crystal	symmetry	theory	superconducting temperature by anisotropic Eliashberg theory [K]	experimental value
CeRuRh	Imma	anisotropic Eliashberg theory in PBEsol	1.4	-
La2Ga2Te	P63/mmc	anisotropic Eliashberg theory in PBEsol	0.0	-
vulcanite copper monotelluride	-	anisotropic Eliashberg theory in PBEsol	2.4	-
LiRh6B4	P-6m2	anisotropic Eliashberg theory in PBEsol	0.0	-
Li2PdPb	F-43m	anisotropic Eliashberg theory in PBEsol	0.5	-
LiSc2Ir	Fm-3m	anisotropic Eliashberg theory in PBEsol	0.0	-
RaIrSb	P213	anisotropic Eliashberg theory in PBEsol	0.0	-
copper disulfide	R-3m	anisotropic Eliashberg theory in PBEsol	0.7	CuS2 (Pa-3): superconducting temperature 1.53 K
LiRu2B2	P4/mbm	anisotropic Eliashberg theory in PBEsol	2.4	-
SrGaGe	P3m1	anisotropic Eliashberg theory in PBEsol	7.7	-
ThPd2	I4/mmm	anisotropic Eliashberg theory in PBEsol	0.0	-
LuRu2Ge2	I4/mmm	anisotropic Eliashberg theory in PBEsol	0.2	-
MoPd4Pt4	I4/mmm	anisotropic Eliashberg theory in PBEsol	0.0	-
platinum digermanide	Fm-3m	anisotropic Eliashberg theory in PBEsol	2.4	-
CaYRh4	F-43m	anisotropic Eliashberg theory in PBEsol	0.5	-
Sc2Ti2NbC2N3	R-3m	anisotropic Eliashberg theory in PBEsol	2.2	-
Nb2BN	Cmcm	anisotropic Eliashberg theory in PBEsol	8.4	-
Lu2PdPt	Fm-3m	anisotropic Eliashberg theory in PBEsol	0.0	-
KSn2Sb2	R-3m	anisotropic Eliashberg theory in PBEsol	2.6	-
Ca2TaWN4	P-6m2	anisotropic Eliashberg theory in PBEsol	13.3	-
ThAuSi	I41md	anisotropic Eliashberg theory in PBEsol	3.1	-
Zr4Ni4Pb3Bi	P-43m	anisotropic Eliashberg theory in PBEsol	0.0	-
Sc2BeZn	Fm-3m	anisotropic Eliashberg theory in PBEsol	0.6	-
SrIrSi	P213	anisotropic Eliashberg theory in PBEsol	9.6	-